Calculated properties

formula	symmetry	case	functional	remark	formation energy [eV]
rhombohedral KInSbH	R3m, No. 160	neutral K vacancy (V_K), 52-atom supercell, referenced to the pure elements	r2SCAN	doubtful	2.33
Th2Zn17-type Y₂Fe₁₇	-	neutral Y vacancy (V_Y), 38-site supercell, μ_Y at the Y-rich limit	r2SCAN	-	4.96
monoclinic KMgAuSe₂	P2/c, No. 13	neutral Mg vacancy (V_Mg), 30-atom supercell, referenced to the pure elements	r2SCAN	-	4.12
monoclinic ZrVO₄F	C2/m, No. 12	neutral antisite Zr on the vanadium sublattice (Zr_V), 28-atom supercell, referenced to the pure elements	LDA	doubtful: it includes the strain energy of another functional's geometry	0.48
Cd3HgS3Se	Amm2	neutral Cd-on-Hg antisite, 32-atom cell, from the pure elements	SevenNet-l3i5 (machine-learned potential)	-	-1.02
tetragonal TaCuAl₂	P4/mmm, No. 123	neutral Al vacancy (V_Al), 32-atom supercell, referenced to the pure elements	PBEsol	-	2.47
tetragonal Ca₂CoNi₃P₄	P4̄m2, No. 115	neutral antisite Ca on the Co sublattice (Ca_Co), 40-atom supercell, referenced to the pure elements	PBEsol	-	1.35
orthorhombic TaNb₂Mo₃	Pmma, No. 51	neutral antisite Ta on the Nb sublattice (Ta_Nb) (next to 4 Mo and 4 Nb), 24-atom supercell, referenced to the pure elements	optB88-vdW	doubtful: it includes the strain energy of another functional's geometry	-0.03
monoclinic La₆SiP₂S₃	C2/m, No. 12	neutral La vacancy (V_La) (next to 2 P, 3 S and 1 Si), 36-atom supercell, referenced to the pure elements	SOGGA	doubtful: it includes the strain energy of another functional's geometry	4.63
tetragonal ZrTa₂Ir₉	P4/mmm, No. 123	neutral H interstitial defect (Hᵢ), 24-atom supercell, referenced to the pure elements	r2SCAN	-	0.39
tetragonal Zr₃Pd₂In	P4/mmm, No. 123	neutral antisite Pd on the In sublattice (Pd_In), 24-atom supercell, referenced to the pure elements	r2SCAN+SOC	doubtful: it includes the strain energy of another functional's geometry	0.22
monoclinic Pb₇S₂Se₅	C2/m, No. 12	neutral Se vacancy (V_Se) (site 1 of 3), 42-atom supercell, referenced to the pure elements	r2SCAN+rVV10	-	2.59
Mg2HfIn	P4/mmm	neutral Mg vacancy, 32-atom cell, from the pure elements	PBEsol	-	1.58
monoclinic Zn₆S₅Te	C2, No. 5	neutral Zn vacancy (V_Zn) (site 2 of 3), 36-atom supercell, referenced to the pure elements	LDA	doubtful: it includes the strain energy of another functional's geometry	3.78
tetragonal Ba₂Ag₄Bi₃Sb	P4̄m2, No. 115	neutral Ag vacancy (V_Ag) (site 3 of 3), 30-atom supercell, referenced to the pure elements	PBEsol	-	0.15
Sr4CaAl9	R-3m	neutral Ca interstitial, 28-atom cell, from the pure elements	HSE06	doubtful: it includes the strain energy of another functional's geometry	0.73
trigonal Hf₃SnSSe₇	P3m1, No. 156	neutral Se vacancy (V_Se) (site 3 of 7), 36-atom supercell, referenced to the pure elements	r2SCAN+D3(BJ)	-	3.84
trigonal Hf₂Ta₂SSe₇	P3m1, No. 156	neutral native Ta interstitial (Taᵢ), 36-atom supercell, referenced to the pure elements	MACE-MPA-0 (machine-learned potential)	doubtful: it includes the strain energy of another functional's geometry	0.64
tetragonal ordered Ga₀.₂₅Al₀.₇₅N	P4̄m2, No. 115	neutral Al vacancy (V_Al) (site 1 of 2), 32-atom supercell, referenced to the pure elements	r2SCAN+rVV10	-	9.76
monoclinic K₂NaTlI₄	P2/m, No. 10	neutral K vacancy (V_K) (site 2 of 2), 32-atom supercell, referenced to the pure elements	r2SCAN+D3(BJ)-ATM	doubtful: it includes the strain energy of another functional's geometry	4.22
Zr4CuC2N	R-3m	neutral N-on-C antisite, 32-atom cell, from the pure elements	r2SCAN+SOC	doubtful: it includes the strain energy of another functional's geometry	-1.94
TaPd5Al	P4/mmm	neutral Pd-on-Ta antisite, 28-atom cell, from the pure elements	PBEsol	-	1.47
trigonal Ti₂As	P31m, No. 157	neutral As vacancy (V_As) (site 2 of 2), 54-site supercell, μ_As at the As-rich limit	LDA	doubtful: it includes the strain energy of another functional's geometry	3.90
tetragonal Ta₄IrCo	P4/mcc, No. 124	neutral Co vacancy (V_Co), 24-atom supercell, referenced to the pure elements	HSE06	doubtful: it includes the strain energy of another functional's geometry	2.65